First-principles data

Within transition-state theory on HSE06-D3(BJ)//r2SCAN+rVV10 with a CCSD(T) cluster correction, the reaction H2S(g) → SH* + H* (dissociative adsorption) at two bonded surface atoms (bare Si and bare Si) on otherwise hydrogen-terminated Si(110) surface (1.25 nm² cell) (remark: r2SCAN+rVV10 missed its lab check on barriers) is found to have a log10 k (s⁻¹) for barrier crossing from the adsorbed state, 1000 °C of 11.8.
Within PBE0-D3(BJ), the gas-phase reaction AlH(CH3)2 → AlH(CH2) + CH4 (remark: not checked against measurements) is found to have an enthalpy of reaction at 298 K of 266.6 kJ/mol and a ΔS_rxn (298 K, 1 bar) of 121 J/(mol K).
Within RPBE, Ti substituting for Si at the coincidence interface of C54 TiSi2(001) with Ta-terminated WC-type TaN(0001) (one antisite atom per 1.38 nm², matched at 7:19 surface cells, rotated by 4.2°, TaN strained by -1.2% and -1.8%, with a the shortest axis and c the longest) (remark: the same calculation in r2SCAN missed its lab check; an idealized interface, with no sites tried inside the TaN; the conductor would break within itself first) is found to have a per-antisite change in the ideal work of separation (Rice–Wang), TiSi2 fracture surface, negative if embrittling of -0.62 eV.
Within rev-vdW-DF2, splitting of chemisorbed SiBr2Cl2 into adsorbed SiBrCl2 and a bromine adatom on Si-terminated MoSi2(112) with the tetragonal structure is found to have a breaking Si-Br bond distance at the TS of 2.29 Å, a magnitude of the imaginary vibrational wavenumber at the saddle point, slab kept rigid of 72 cm-1, a net Bader charge of the adsorbate at the transition state of -0.30 e and a ΔE_ZPE‡ for the forward reaction of -0.02 eV.
Within transition-state theory on rev-vdW-DF2//r2SCAN+rVV10, the reaction Hf(NMe2)4 → HfC8H24N4(H)* (in which the surface's O-H bond parts, with what it took from the surface in brackets; Hf(NMe2)4 = tetrakis(dimethylamido)hafnium) at a full inhibitor layer of methanesulfonic acid (bound by MeSO3H + OH* → CH3SO3* + H2O; 4.2 per nm²) on amorphous HfO2 with 6.7 OH/nm² (1.19 nm² cell, gas at 10 Pa) (remark: not checked against measurements; one patch of a glass that a learned potential made; other bonds change too; with estimated vibrations) is found to have a log10 of the first-order rate constant for reaction of the adsorbed species, in s⁻¹, at 250 °C of -0.5.
The etch step NF3(g) → 2 F (each on 3 Co) + NF (on 3 Co) (NF3 breaking its N-F bond) on bare Co(0001) surface (0.84 nm² cell) was studied in RPBE//r2SCAN+rVV10 (remark: not checked against measurements), where its reactant adsorption energy before reaction (negative means binding) equals 0.37 eV and its E(product) − E(separated reactants) equals -4.53 eV.
an interstitial N2 molecule in amorphous InGaZnO4 (cooled at 3 K/ps) (at a site beside a void where it rests at charge 0 as an N2 molecule, with N bonded to In at 2.54 Å, and N bonded to no metal, Fermi level at the conduction band minimum, against N2 gas) was studied in HISS (remark: a learned potential made the glass; not checked against measurements; without dispersion; one site in one model), where its energy of formation for charge state 0 equals 1.32 eV.
Within optB88-vdW//r2SCAN+rVV10, the reaction [C4H12NSi]* + Ru(C6H6)(chd) → [C4H12NSi]Ru(C6H6)* + chd (Ru(C6H6)(chd) = (benzene)(1,3-cyclohexadiene)ruthenium) at a full inhibitor layer of bis(dimethylamino)dimethylsilane (bound by SiMe2(NMe2)2 + H* → SiC4H12N* + C2H7N; 2.1 per nm²) on amorphous SiO2 with 4.1 OH/nm² (1.45 nm² cell) (remark: not checked against measurements; from a constrained structure, not a true saddle; one patch of a glass that a learned potential made; the slab has a lower form; the true top may be higher) is found to have a ΔETS (vs. separated reactants) of 2.19 eV and an activation energy from the adsorbed state of 3.22 eV.
Within r2SCAN+rVV10, the reaction Hf(OtBu)4 → C16H35HfO4* + H* (by C-H scission; Hf(OtBu)4 = tetrakis(tert-butoxo)hafnium) at a full inhibitor layer of ethanol (bound by EtOH → C2H5O* + ½ H2; 6.7 per nm²) on bare W(110) surface (1.48 nm² cell) (remark: an unconfirmed saddle) is found to have a partial charge of the reacting W atom at the transition state from Bader analysis of 0.14 e, a partial charge of the reacting C atom at the transition state from Bader analysis of -0.13 e and a partial charge of the reacting H atom at the transition state from Bader analysis of -0.30 e.
Within DD-r2SCAN, Hf on Al's site next to O on N's site in wurtzite AlN (space group P63mc) (in its lowest form at each charge) (remark: not checked against measurements) is found to have a lowest principal value of the force dipole tensor at defect charge q = +1, Fermi level at the top of the valence band (positive when it dilates the crystal) of 7.9 eV, an intermediate principal value of the elastic dipole tensor (positive = expansive) for charge state +1, Fermi level at the VBM of 10.0 eV and a largest principal value of the elastic dipole tensor in charge state +1 with the Fermi level at the VBM (positive for lattice expansion) of 15.7 eV.
Within r2SCAN+rVV10, Ce-alloyed polar Pca2₁ HfO2 with Ce on 6.25% of cation sites ((111) film at -2% biaxial strain, one quasi-random Hf30Ce2O64 cell, uniform polarization reversal with the polar and spacer layers swapping roles) is found to have a mean anion–cation relative displacement of 0.576 Å and a mean effective charge of an anion over its switching displacement of -1.95 e.
Interstitial carbon (C_{i}) diffusion in Pd (space group No. 225) was studied in r2SCAN meta-GGA (remark: this method missed its lab check on diffusivities; run without spin, though r2SCAN would give the crystal moments), where its migration energy for three-dimensional diffusion excluding zero-point energy equals 1.24 eV and its 3D migration energy barrier Em with zero-point correction equals 1.23 eV.
Within GGA-PBEsol, the silicon self-interstitial in TiSi2 (space group No. 70) (with a the shortest axis and c the longest) (remark: the same calculation in r2SCAN missed its lab check on diffusion in compounds) is found to have a migration energy along a of 0.06 eV, an activation energy for diffusion along a (formation + migration), stoichiometric crystal at 300 °C of 2.54 eV, a b-axis migration barrier of 0.36 eV, an activation energy for diffusion along b (formation + migration), stoichiometric crystal at 300 °C of 2.83 eV, a migration energy along the c axis of 0.36 eV and a defect formation energy plus migration barrier along the c axis, stoichiometric crystal at 300 °C of 2.83 eV.
nitrogen substituting for oxygen in amorphous indium gallium oxide with In:Ga = 1:5 (at an O site originally bonded to Ga at 1.87 Å, Ga at 1.89 Å, In at 2.13 Å) was studied in HSE06 (relaxed in HSE06) (remark: a learned potential made the glass; not checked against measurements, and a related check on crystals missed; one site in one model), where its V_O filling energy per ½N2 (charge 0 vacant, -1 occupied, εF at the CBM, negative if energy is released) equals -0.80 eV.
Me-amd adsorbed on Ni-terminated δ-Ni2Si(100) (axes b < a < c) (Me-amd: N,N'-dimethylacetamidinate) was studied in r2SCAN+rVV10//rev-vdW-DF2 (remark: the same calculation in rev-vdW-DF2 missed its lab check), where its formation energy referenced to gas-phase CH4, NH3 and H2 equals 3.30 eV.
C6H6 adsorbed on Rh(211) was studied in rev-vdW-DF2 (remark: this method missed its lab check on binding energies), where its harmonic Gibbs free energy of adsorption at 10 Pa and 200 °C equals -1.27 eV, its harmonic Gibbs free energy of adsorption at 10 Pa and 300 °C equals -1.00 eV and its harmonic Gibbs free energy of adsorption at 10 Pa and 400 °C equals -0.74 eV.
Within HISS + one-dimensional multiphonon theory with HSE06 coupling, Pd on Ga's site in wurtzite GaN (space group P63mc) (net spin 3 μB at charge 0 and 2 μB at charge -1) (remark: from an extrapolated curve; depends on where the coupling is taken; such values missed their lab check badly, and real capture can be far faster) is found to have an electron capture cross section by direct multiphonon emission at 300 K for the defect in charge state 0 of 6.5e-24 cm².
Within r2SCAN+rVV10, a full inhibitor layer of FC6H4NH2 (bound by FC6H4NH2 + OH* → C6H5NF* + H2O) on amorphous Al2O3 with 7.2 OH/nm² (1.11 nm² cell, 3.6 molecules per nm²) (remark: one patch of a glass that a learned potential made; some protons have moved; the full layer is unfavourable at 200 °C and 100 Pa; the slab has a lower form) is found to have a projected vdW area of the molecules per unit surface area, overlaps counted once of 0.91, a largest opening diameter of 1.7 Å and a mean z_top of the molecules above the surface of 4.0 Å.
Within r2SCAN meta-GGA, nitrogen incorporated in place of oxygen in an orthorhombic Hf0.5Zr0.5O2 thin-film stack contacted on both sides by TiN(111) (1.4 Å from the electrode's outer plane at interface 2, at a site bonded to 2 Hf + 3 Ti, 6.3×10¹³ per cm²) (remark: one site in one model; the oxide holds a little charge at the Fermi level; only its sign was checked against measurements) is found to have a ΔSBH for electrons (positive = increase in effective work function) of 0.04 eV.
CH3CH2CH2CH2(a) → CH3CH2CH2CH(a) + H(a) on the Mo(110) facet was studied in RPBE//rev-vdW-DF2 (remark: not checked against measurements), where its energy change of the surface reaction, each species adsorbed on its own equals -0.28 eV.
the aqueous equilibrium [Y(H2O)8]³⁺ + H2PO4⁻ ⇌ [Y(H2PO4)(H2O)7]²⁺ + H2O (ligand, in any protonation state: phosphate) was studied in r2SCAN-D4/SMD//B3LYP-D4 with 12 explicit outer waters (remark: the same calculation in ωB97M-V/SMD missed its lab check; the method's mean absolute error on like measurements is 1.9 log units), where its log stability constant (log₁₀ K) at 25 °C equals 1.9.
the transition state of the gas-phase ligand exchange NbBr5 + SiH3N(CH3)2 → Nb(N(CH3)2)Br4 + SiH3Br (singlet path) was studied in ωB97X-D3(BJ), where its incipient Si–Br bond distance equals 2.37 Å and its MBO of the forming Si–Br bond equals 0.77.
gaseous Sn(SH)4⁻ (doublet, anion of: tetrakis(sulfanyl)tin) was studied in ωB97X-D3(BJ), where its shortest centre–ligand Sn–S bond distance equals 2.453 Å, its longest Sn–S distance from the central atom to a ligand equals 2.578 Å, its smallest S–Sn–S bond angle equals 91 ° and its largest S–Sn–S bond angle equals 166 °.
Within scalar-relativistic LDA, an isolated C⁰–Tl⁰ atom pair (lowest electronic state found, relative to the separate atoms) (remark: not checked against measurements; lacks spin-orbit coupling, which matters here) is found to have a potential energy of interaction with the atoms 0.8 Å apart of 150.4 eV, a potential energy of interaction with the atoms 0.9 Å apart of 91.30 eV, a potential energy of interaction with the atoms 1 Å apart of 56.16 eV, a potential energy of interaction with the atoms 1.1 Å apart of 34.42 eV, a potential energy of interaction with the atoms 1.2 Å apart of 20.63 eV and a potential energy of interaction with the atoms 1.3 Å apart of 11.78 eV.
Within scalar-relativistic PBE0, an isolated Ge⁰–Sr⁰ atom pair (lowest electronic state found, classical scattering by the repulsive part of the potential, by centre-of-mass energy) (remark: not checked against measurements) is found to have a σm at 100 eV of 4.43 Å², a σm at 300 eV of 2.67 Å², a σm at 1000 eV of 1.43 Å² and a σm at 3000 eV of 0.756 Å².
Within HSE06 hybrid DFT, oxygen-vacancy–sulfur complex near the interface of an amorphous Al2O3 film on amorphous InGaZnO4 (0.6 Å into the amorphous Al2O3 from interface 1) (remark: one site in one model; includes a wider rearrangement of the stack; its depth differs with its charge; this method missed its lab check) is found to have a defect level (+4/+2) above EV of a-InGaZnO4 of 1.74 eV.
La6Ge3I5 (space group No. 12) (r2SCAN structure, axes b < c < a) was studied in LAK + Boltzmann transport with a constant mean free path (remark: the same calculation in r2SCAN missed its lab check; without dispersion, so weakly bound layers or chains may lie too far apart; so anisotropic that a polycrystal's value can lie far from the mean), where its 295 K Hall concentration (unsigned, from the mean Hall coefficient) equals 0.243 ×10²² cm⁻³ and its μH/λ at 295 K (mean free path λ in nm) equals 3.50 cm2/V·s.
Within rev-vdW-DF2//r2SCAN+rVV10, the reaction Si2H6(g) → SiH3* + SiH3* (dissociative adsorption; the two halves go to the two atoms of one dimer) at whichever two nearby dimer atoms give the lowest path (bare Ge and bare Ge) on bare Si(001)-2×1 capped with three atomic layers of Ge (2.36 nm² cell) (remark: r2SCAN+rVV10 missed its lab check on barriers) is found to have an activation barrier relative to the adsorbed state of 1.06 eV, a relative energy of the transition state (zero = separated reactants) of 0.60 eV, an Ea,rev of 2.18 eV and an effective energy barrier (largest climb from any state to any later state on the path) of 1.06 eV.
Within r2SCAN+rVV10, a 2-atom Cu cluster on Ti(0001) (lowest form found, unreacted with the surface) (remark: this method missed its lab check; the slab's magnetism may be an artefact) is found to have an average adatom–adatom binding energy per atom of the cluster, isolated-adatom reference (positive = attractive) of 0.25 eV, an E_detach (one atom to an isolated adatom) of 0.51 eV, an excess energy per atom relative to the bulk metal of 0.27 eV and a cluster binding energy per atom with respect to atoms in vacuum (> 0 if bound) of 3.87 eV.
Within r2SCAN-D4/SMD//B3LYP-D4, the Si–Ge oxidation reaction between HO2⁻ and the Si(OH)3–GeH3 molecular cluster model of SiGe in aqueous solution (3 further explicit waters, etchant at 1 mol/L, multistep oxidation) (remark: this method missed its lab check) is found to have a Gibbs free energy of the reactant complex relative to the separated reactants at 25 °C of -24.4 kJ/mol, a Gibbs free energy of the first transition state (Si-O bond formation) relative to the separated reactants at 25 °C of 15.0 kJ/mol, a ΔGIM relative to the sum of the isolated reactants (adduct intermediate, T = 25 °C) of -4.1 kJ/mol, a free energy of the second transition state (formation of the Ge-O bond, cleavage of the Si-Ge and O-O bonds and hydrogen transfer) with respect to the isolated reactants at 25 °C of -16.0 kJ/mol and a product-complex free energy at 25 °C, referenced to the free reactants of -467.3 kJ/mol.
polar orthorhombic (Pca21) Hf0.5Zr0.5O2 with Ge on 6.25% of the cation sites ((001) film at -2% biaxial strain, one quasi-random Hf15Zr15Ge2O64 cell) was studied in r2SCAN+rVV10, where its density (ρ) equals 8.323 g/cm³ and its effective polar phonon frequency ω_eff equals 319 cm-1.
cleavage of hydrogen from surface-bound CH2N, with HCN and H both staying adsorbed, on Al3Ti(110) terminated by aluminum was studied in rev-vdW-DF2, where its breaking C-H bond distance at the TS equals 1.63 Å, its magnitude of the imaginary vibrational wavenumber at the saddle point, slab kept rigid equals 749 cm-1, its net Bader charge of the adsorbate at the transition state equals -2.57 e and its ΔE_ZPE‡ for the forward reaction equals -0.16 eV.